- Si vacancy with added H near the interface of SiO2 on Si(001) (model 3), 3.4 Å into the Si from interface 1: r2SCAN (remark: one site in one model; one charge is only metastable; includes a wider rearrangement of the stack; its rebonding leaves an atom further out short of a bond; the same calculation in HSE06 missed its lab check) energy of the +1/0 charge transition level above the valence-band maximum of silicon -0.17 eV
- O interstitial near the HfO2–Si(001) interface, 0.9 Å into the amorphous HfO2 from interface 2, the lower (001) face of Si against HfO2, bonded to 1 Hf + 1 Si at charge 0, bonded to 1 Hf + 1 Si at charge -2: HSE06 (remark: one site in one model; a metastable level; its rebonding leaves an atom further out short of a bond; this method missed its lab check) energy of the -1/-2 charge transition level above the valence-band maximum of silicon 0.17 eV, thermodynamic transition level (-1/-2), energy below the conduction band minimum of Si 0.95 eV, E_t − E_v (-1/-2), a-HfO2 3.01 eV, energy from the -1/-2 transition level up to the amorphous HfO2 CBM 2.54 eV